wurtzite GaN [P63mc], Be on Ga's site next to Sc on Ga's site, charge 0, Cs symmetry, local vibrational mode: the 3rd highest of 5, in a phonon gap | r2SCAN | fractional contribution to the kinetic energy of the mode from one nitrogen atom located 1.71 Å from the defect beryllium: 0.29 | fraction of the mode's kinetic energy localized on the defect's Be atom: 0.23 | fractional contribution to the kinetic energy of the mode from one nitrogen atom located 1.70 Å from the defect beryllium: 0.22 | fractional contribution to the kinetic energy of the mode from one nitrogen atom located 1.67 Å from the defect beryllium: 0.03 | inclination to the c axis of the motion of the beryllium atom in the defect: 90 °